DFT results

r2SCAN predicts that Si₃Ge (P-4m2) with a substitutional B concentration of 1.9×10²⁰/cm³ (0.521% of Si lattice sites) (ordered-alloy host, neutral dopant superlattice, 4 Si nearest neighbors, lattice fixed at the undoped r2SCAN value, -42m site, without SOC) (remark: not checked against measurements; another form is close in energy, and other methods may prefer it) has a VBM shift upon doping, with host-core alignment of 0.026 eV, a Bloch character retained by the valence band edge of 99 %, a B-projected weight of the valence-band edge of 0.8 %, a ΔEC on doping (host-core aligned) of 0.008 eV, a band-unfolding weight of the CBM state of 100 % and a B contribution to the conduction band minimum of 0.0 %.